tetragonal PdCoSn [P4/nmm, tetragonal]
functional: LDA
electronic density of states near the Fermi level (within about 0.2 eV): 1.242 states/eV per atom
spin polarization near the Fermi level: -66.88 %
largest on-site spin moment: 0.835 Bohr magnetons

InGa3N3Sb [Cm]
functional: r2SCAN+D4+SOC
electronic density of states near the Fermi level (within about 0.2 eV): 0.473 states/eV per atom

tetragonal Ti6IrCo [I4/mmm, tetragonal]
functional: r²SCAN
electronic density of states near the Fermi level (within about 0.2 eV): 1.042 states/eV per atom
spin polarization near the Fermi level: -0.22 %
largest on-site spin moment: 1.371 Bohr magnetons

Ti5WMn4 [P4/mmm], at 4 GPa
functional: PBEsol
electronic density of states near the Fermi level (within about 0.2 eV): 1.123 states/eV per atom

Ti2Co3Mg2 [R3m]
functional: r²SCAN
electronic density of states near the Fermi level (within about 0.2 eV): 0.585 states/eV per atom
spin polarization near the Fermi level: 1.77 %
largest on-site spin moment: 1.629 Bohr magnetons

rhombohedral IrNi2Ge4 [R-3m, rhombohedral]
functional: r²SCAN
electronic density of states near the Fermi level (within about 0.2 eV): 0.325 states/eV per atom

cubic Sc3Sn [Pm-3m, cubic]
functional: HSE06
electronic density of states near the Fermi level (within about 0.2 eV): 1.700 states/eV per atom
Fermi velocity averaged over the Fermi surface: 2.551 10⁵ m/s
elastic stiffness c11: 70.28 GPa
elastic stiffness c12: 71.06 GPa
elastic stiffness c44: 40.97 GPa

trigonal Nb4Ta3Mo2 [P-3m1, trigonal], pressurized to 2 GPa
functional: HSE06
remark: doubtful
electronic density of states near the Fermi level (within about 0.2 eV): 0.852 states/eV per atom

cubic RuIr3 [Pm-3m, cubic], same cell size and shape as FeIr3
functional: HSE03
electronic density of states near the Fermi level (within about 0.2 eV): 0.693 states/eV per atom

Hf5AlC2 [P-6m2]
functional: PBEsol
electronic density of states near the Fermi level (within about 0.2 eV): 0.385 states/eV per atom

tetragonal UPd2Ge2 [I4/mmm, tetragonal]
functional: HSE06
remark: not the ground state
electronic density of states near the Fermi level (within about 0.2 eV): 0.532 states/eV per atom
spin polarization near the Fermi level: 9.79 %
largest on-site spin moment: 2.699 Bohr magnetons
measured: ordered moment 2 μB (ThCr2Si2 type, for U)

tetragonal HfZrCN [P4mm, tetragonal]
functional: optB86b-vdW
electronic density of states near the Fermi level (within about 0.2 eV): 0.209 states/eV per atom